Calculated properties

Task: estimate the PBEsol+DMFT result for Ru$_{2}$Cr in I4/mmm.
Answer: calculated band gap 0.00 eV